V3Mo8 (#12)
functional: HSE
DOS within ~0.4 eV of EF: 0.437 states/eV per atom

Ir2CoNi (#139), Zn_Co, doped with 11.1% zinc
functional: r²SCAN
DOS within ~0.4 eV of EF: 1.024 states/eV per atom
spin polarization near the Fermi level: 9.42 %
largest single-site spin moment (m_max): 2.050 μB

Y3Ga2Sn2 (#12)
functional: HSE
DOS within ~0.4 eV of EF: 0.470 states/eV per atom
shear modulus (VRH average): 40.02 GPa
Hill-averaged Young's modulus: 101.0 GPa
Poisson's ratio νH in the Hill approximation: 0.262
longitudinal wave speed cL in a polycrystal: 4.482 km s⁻¹
transverse elastic wave velocity in the polycrystal: 2.546 km s⁻¹

VMo3 (#225), Nb_V, substitution level 1/8
functional: HISS
DOS within ~0.4 eV of EF: 0.388 states/eV per atom